Computed values

crystal & space group & system & theory & result \\
\hline
Nb3TaSe2 & C2/m, monoclinic & - & r2SCAN+rVV10 & density ρ 9.23 g/cm3; energy above the convex hull of competing phases 8 meV/atom; cohesion energy 6.30 eV per atom; DOS at EF 0.49 per eV per atom \\
MnCoGe & Pnma & (210) surface & r²SCAN & surface formation energy 1.63 J m-2 \\
Ba2BiScO6 & Fm-3m & - & r²SCAN & density ρ 7.04 g/cm3; energy above the convex hull of competing phases -98 meV/atom; cohesion energy 5.42 eV per atom \\
Mo2MnB2 & P4/mbm & (001) surface, slab: large & RPBE & ΔE_Cl (RPBE) -2.14 eV \\
Sr2Ga2GeO7 & P-421m & - & r2SCAN+rVV10 & modulus of rigidity 46 GPa; modulus of elasticity 119 GPa \\
Zn3CuNi4 & I4/mmm, tetragonal & - & r²SCAN & V/N 11.4 A^3/atom \\
MnTaB3 & Cmcm, orthorhombic & - & r²SCAN & density ρ 10.01 g/cm3; energy above the convex hull of competing phases 16 meV/atom; cohesion energy 6.58 eV per atom; DOS at EF 0.26 per eV per atom \\
CuAl3As2Se2 & P-4m2 & - & r2SCAN+rVV10 & density ρ 4.27 g/cm3; energy above the convex hull of competing phases 10 meV/atom; cohesion energy 4.02 eV per atom \\
Ir3Ru4(0001) surface & R-3m, rhombohedral & - & r²SCAN & surface formation energy 2.62 J m-2 \\
AlZnSbTe & R3m, rhombohedral & - & HSE & V/N 29.2 A^3/atom \\
BaSiO3 & P2_12_12_1, orthorhombic & Fe in an interstitial position & r²SCAN & Eb of one added Fe atom -4.34 eV; relaxation volume of one Fe interstitial 22.4 Å3; change in total cell magnetisation on addition of one iron atom 2 μB \\
CdInAsS & R3m & (11-20) surface & r²SCAN & IP 5.48 eV \\